Calculated properties

When tetragonal MnGaAlSe4 [I-4] (at 600 K) is calculated with r²SCAN+rVV10, the frequency below which heat is carried (50%) is 38 cm-1 and the frequency below which heat is carried (90%) is 84 cm-1.

When trigonal Ba3Ta2VO9 [P-3m1] (at 300 K) is calculated with r²SCAN+U, the frequency below which heat is carried (50%) is 64 cm-1 and the frequency below which heat is carried (90%) is 292 cm-1.

When trigonal SnP2O6F2 [P-3] (at 600 K) is calculated with r²SCAN+rVV10, the frequency below which heat is carried (50%) is 52 cm-1 and the frequency below which heat is carried (90%) is 174 cm-1.

We ran DFT (r2SCAN) on monoclinic CaTiSiO5 (calcium titanosilicate) [C2/c] (at 300 K) and found that its frequency below which heat is carried (50%) is 127 cm-1 and its frequency below which heat is carried (90%) is 435 cm-1.

We ran r²SCAN+rVV10 on CuAsO4 [C2/m] (at 300 K) and found that its frequency below which heat is carried (50%) is 119 cm-1 and its frequency below which heat is carried (90%) is 286 cm-1.

We ran r²SCAN+U on ordered inverse spinel Mg2MnO4 (at 600 K) and found that its frequency below which heat is carried (50%) is 92 cm-1 and its frequency below which heat is carried (90%) is 221 cm-1.

When orthorhombic Ba2BiFeS5 [Pnma] (at 300 K) is calculated with r²SCAN+rVV10, the frequency below which heat is carried (50%) is 29 cm-1 and the frequency below which heat is carried (90%) is 73 cm-1.

We ran DFT (r2SCAN) on 21R-SiC [R3m] (at 600 K) and found that its frequency below which heat is carried (50%) is 200 cm-1 and its frequency below which heat is carried (90%) is 395 cm-1.